DFT results

zincblende gallium antimonide(110) surface, 6.4 Å slab | LDA | mean distance to the nearest neighbour 2.623 Å | distance between the film's outermost nuclei 4.809 Å | shortest distance between two atoms 2.615 Å